Crystal  Symmetry  Theory  Remark  Enthalpy of formation [eV/atom]
GeSi₂C₂Sn  P3m1, #156  LDA  doubtful: it includes the strain energy of another functional's geometry  0.09